Simulation summary

transition-state theory on optB88-vdW//r2SCAN+rVV10 gives the reaction O-H* + GaMe3 → O-GaMe2* + CH4 (GaMe3 = trimethylgallium) at a full inhibitor layer of butanethiol (bound by BuSH + OH* → C4H9S* + H2O; 3.3 per nm²), less one molecule per cell, on non-crystalline HfO2 with 6.7 surface OH groups per square nanometer (A = 1.19 nm², P = 10 Pa) (remark: not checked against measurements; one patch of a glass that a learned potential made; with estimated vibrations) a log10 of the net turnover frequency in s⁻¹ at 150 °C, neglecting competing reactions of -0.3, a log10 of the net turnover frequency in s⁻¹ at 250 °C, neglecting competing reactions of -0.6 and a log10 of the net turnover frequency in s⁻¹ at 350 °C, neglecting competing reactions of -0.8.